Computed values

Calculations on the Rh interstitial in α-Al2O3 (R-3c, No. 167) (charge 0, spin 1/2, about C1 symmetry, nucleus: O with 4 Al at 1.82 to 2.20 Å and 1 Rh at 2.10 Å, 2.1 Å from the atom with the most spin) with DD-PBE0 on HSE06 geometries yield an isotropic ¹⁷O hyperfine coupling a of -35.7 MHz, an axial ¹⁷O hyperfine coupling b (A∥ = a + 2b) of -10.0 MHz, a quadrupole coupling eQVzz/h of ¹⁷O of 1.38 MHz and a net spin on the atom (in its Voronoi cell) of 0.058 electrons.

With DD-PBE0 on HSE06 geometries, we obtain for substitutional vanadium on the Hf site in Hf1 O4 Si1 (I41/amd, No. 141) (charge -1, spin 1, about Cs symmetry, nucleus: O with 1 Si at 1.62 Å, 1 Hf at 2.10 Å and 1 V at 2.28 Å, 2.28 Å from the atom with the most spin) an isotropic ¹⁷O hyperfine coupling a of 1.50 MHz, an axial ¹⁷O hyperfine coupling b (A∥ = a + 2b) of 0.55 MHz and a net spin on the atom (in its Voronoi cell) of -0.005 electrons.

With PBEsol on HSE06 geometries, we obtain for substitutional C on the O site paired with substitutional W on the Hf site in baddeleyite-type HfO2 (charge -2, spin 1, on the O site with 4 Hf at a mean 2.20 Å, about C1 symmetry, nucleus: O with 3 Hf at 2.10 to 2.23 Å and 1 W at 2.17 Å, 2.17 Å from the atom with the most spin) an isotropic ¹⁷O hyperfine coupling a of -1.19 MHz, an axial ¹⁷O hyperfine coupling b (A∥ = a + 2b) of -2.20 MHz, a quadrupole coupling eQVzz/h of ¹⁷O of -1.89 MHz and a net spin on the atom (in its Voronoi cell) of 0.056 electrons.

Calculations on substitutional F on the O site paired with substitutional La on the Hf site in hafnium zirconium oxide HfZrO4 (Pc, No. 7) (polar orthorhombic phase, Hf and Zr in alternate (001) planes, charge +1, spin 1/2, on the O site with 1 Hf and 2 Zr at a mean 2.11 Å, about C1 symmetry, nucleus: O with 1 O at 2.07 Å, 2 Hf at 2.20 to 2.25 Å and 2 Zr at 2.21 to 2.35 Å, 2.07 Å from the atom with the most spin) with DD-PBE0 on HSE06 geometries (remark: a lower, rearranged state exists) yield an isotropic ¹⁷O hyperfine coupling a of -67.6 MHz, an axial ¹⁷O hyperfine coupling b (A∥ = a + 2b) of -66.4 MHz, a quadrupole coupling eQVzz/h of ¹⁷O of -6.38 MHz and a net spin on the atom (in its Voronoi cell) of 0.405 electrons.

With DD-PBE0 on HSE06 geometries, we obtain for substitutional La on the Zr site paired with substitutional N on the O site in O4 Si1 Zr1 (I41/amd, No. 141) (charge 0, spin 1, about Cs symmetry, nucleus: O with 1 Si at 1.60 Å and 2 Zr at 2.14 to 2.27 Å, 2.69 Å from the atom with the most spin, mean of 2 alike) (remark: the ground state is unsure) an isotropic ¹⁷O hyperfine coupling a of -2.10 MHz, an axial ¹⁷O hyperfine coupling b (A∥ = a + 2b) of -3.01 MHz and a net spin on the atom (in its Voronoi cell) of 0.032 electrons.

Calculations on substitutional Al on the Ti site paired with the H interstitial in tetragonal SrTiO3 (I4/mcm, No. 140) (charge +1, spin 1/2, about C1 symmetry, nucleus: O with 1 H at 1.82 Å, 1 Al at 1.89 Å, 1 Ti at 2.22 Å and 3 Sr at 2.71 to 2.86 Å, 2.37 Å from the atom with the most spin) with DD-PBE0 on HSE06 geometries (remark: some of the distortion may be the host's own) yield an isotropic ¹⁷O hyperfine coupling a of -38.0 MHz, an axial ¹⁷O hyperfine coupling b (A∥ = a + 2b) of -64.7 MHz, a quadrupole coupling eQVzz/h of ¹⁷O of -6.46 MHz and a net spin on the atom (in its Voronoi cell) of 0.412 electrons.

With PBEsol on HSE06 geometries, we obtain for substitutional Rh on the Zr site in monoclinic ZrO2 (P21/c, No. 14) (charge +2, spin 3/2, about C1 symmetry, nucleus: O with 1 Rh at 1.83 Å and 2 Zr at 2.29 to 2.56 Å, 1.83 Å from the atom with the most spin) (remark: a lower, rearranged state exists) an isotropic ¹⁷O hyperfine coupling a of -8.39 MHz, an axial ¹⁷O hyperfine coupling b (A∥ = a + 2b) of 14.0 MHz, a quadrupole coupling eQVzz/h of ¹⁷O of -3.14 MHz and a net spin on the atom (in its Voronoi cell) of 0.547 electrons.

Calculations on substitutional Pt on the Ti site in rutile (TiO2) (charge +2, spin 1, about C1 symmetry, nucleus: O with 1 Pt at 1.96 Å and 2 Ti at 1.97 to 1.99 Å, 2.52 Å from the atom with the most spin, mean of 2 alike) with DD-PBE0 on HSE06 geometries yield an isotropic ¹⁷O hyperfine coupling a of -1.93 MHz, an axial ¹⁷O hyperfine coupling b (A∥ = a + 2b) of -7.84 MHz, a quadrupole coupling eQVzz/h of ¹⁷O of -5.78 MHz and a net spin on the atom (in its Voronoi cell) of 0.084 electrons.

Calculations on substitutional Cr on the Sn site in tetragonal rutile SnO2 (charge +2, spin 1, about C2v symmetry, nucleus: O with 1 Cr at 1.88 Å and 2 Sn at 2.13 to 2.16 Å, 1.88 Å from the atom with the most spin, mean of 4 alike) with HSE06 yield an isotropic ¹⁷O hyperfine coupling a of 1.83 MHz, an axial ¹⁷O hyperfine coupling b (A∥ = a + 2b) of -2.24 MHz, a net spin on the atom (in its Voronoi cell) of -0.019 electrons, a net s spin on the atom (in its PAW sphere) of -0.001 electrons and a net p spin on the atom (in its PAW sphere) of -0.025 electrons.

Calculations on substitutional Ga on the Si site paired with substitutional S on the O site in low quartz (SiO2) (charge +2, spin 1/2, about C1 symmetry, nucleus: O with 2 Si at 1.59 to 1.63 Å, 3.85 Å from the atom with the most spin) with DD-PBE0 on HSE06 geometries yield an isotropic ¹⁷O hyperfine coupling a of -2.60 MHz, an axial ¹⁷O hyperfine coupling b (A∥ = a + 2b) of -0.57 MHz, a quadrupole coupling eQVzz/h of ¹⁷O of -5.79 MHz and a net spin on the atom (in its Voronoi cell) of 0.002 electrons.

With HSE06, we obtain for Ga on Mg's site next to N on O's site in MgO (Fm-3m) (charge +1, spin 1/2, about C2v symmetry, nucleus: O with 6 Mg at 2.08 to 2.12 Å, 3.01 Å from the atom with the most spin, mean of 2 alike) an isotropic ¹⁷O hyperfine coupling a of 1.44 MHz, an axial ¹⁷O hyperfine coupling b (A∥ = a + 2b) of -0.12 MHz, a quadrupole coupling eQVzz/h of ¹⁷O of 0.35 MHz, a field-gradient asymmetry η of 0.16, a net spin on the atom (in its Voronoi cell) of -0.002 electrons and a net p spin on the atom (in its PAW sphere) of -0.001 electrons.

Calculations on substitutional Al on the Ge site paired with substitutional Ga on the Ge site in argutite (GeO2) (charge 0, spin 1, about Cs symmetry, nucleus: O with 3 Ge at 1.89 to 1.90 Å, 4.91 Å from the atom with the most spin, mean of 2 alike) with HSE06 yield an isotropic ¹⁷O hyperfine coupling a of -2.07 MHz, an axial ¹⁷O hyperfine coupling b (A∥ = a + 2b) of -2.85 MHz, a quadrupole coupling eQVzz/h of ¹⁷O of 7.72 MHz, a field-gradient asymmetry η of 0.17, a net spin on the atom (in its Voronoi cell) of 0.029 electrons and a net s spin on the atom (in its PAW sphere) of 0.001 electrons.